{"formula": "BaCdOSe", "sg": "P6_3mc", "xc": "LDA", "low-frequency dielectric constant": 11.4}
{"formula": "HfSiC2", "sg": "P3m1", "xc": "GGA-PBEsol", "low-frequency dielectric constant": 17.9}
{"formula": "B3 MgSe", "case": "-1.5% equibiaxial strain in (001)", "xc": "GGA-PBEsol", "low-frequency dielectric constant": 7.2}
{"formula": "SrNbNO2", "sg": "P4mm", "xc": "GGA-PBEsol", "low-frequency dielectric constant": 35.1}
{"formula": "NaLi2InP2", "sg": "P-3m1", "xc": "GGA-PBEsol", "remark": "doubtful: two programs disagree under PBEsol", "low-frequency dielectric constant": 45.2}
{"formula": "Bi2ScAlO6", "sg": "R3", "case": "+1.5% equibiaxial strain in (0001)", "xc": "GGA-PBEsol", "remark": "doubtful: two programs disagree under PBEsol", "low-frequency dielectric constant": 49.5}
{"formula": "tetragonal YNbO4", "case": "-1.5% [001] uniaxial strain", "xc": "r2SCAN+D3(BJ)", "low-frequency dielectric constant": 19.7}
{"formula": "CdZn3S2Se2", "sg": "P3m1", "xc": "GGA-PBEsol", "remark": "doubtful", "low-frequency dielectric constant": 9.9}
{"formula": "Mg3AlGaS6", "sg": "R3m", "xc": "GGA-PBEsol", "remark": "doubtful", "low-frequency dielectric constant": 11.6}
{"formula": "Ba3Hf2O7", "sg": "I4/mmm", "case": "-1.5% equibiaxial strain in (100)", "xc": "r²SCAN", "low-frequency dielectric constant": 29.5}
{"formula": "RbMgCl3", "sg": "Pm-3m", "case": "-1% biaxial strain in the (110) plane", "xc": "r²SCAN", "low-frequency dielectric constant": 8.1}
{"formula": "NaIn2Cl3", "sg": "Immm", "xc": "GGA-PBEsol", "low-frequency dielectric constant": 24.8}
{"formula": "InS", "sg": "Pnnm", "case": "-1.5% biaxial strain in the (010) plane", "xc": "r²SCAN", "low-frequency dielectric constant": 14.2}
{"formula": "CaO3", "sg": "Aea2", "case": "+1% equibiaxial strain in (001)", "xc": "r²SCAN", "low-frequency dielectric constant": 9.1}
{"formula": "CaMoO4", "sg": "P2/c", "xc": "r²SCAN", "low-frequency dielectric constant": 12.0, "lab value": "CaMoO4 (I41/a): static permittivity 10.8 (ceramic, at microwave frequency)"}
{"formula": "LaAuS2", "sg": "R-3m", "xc": "GGA-PBEsol", "low-frequency dielectric constant": 10.7}